DFT results

| Formula | Functional | Remark | Local spin moment on Ho [Bohr magnetons] | expt. |
|---|---|---|---|---|
| hcp Ho | BEEF-vdW | 4f moments left out | 0.00 | ordered moment = 9.7 μB (for Ho, approximate, conical structure, neutron diffraction) |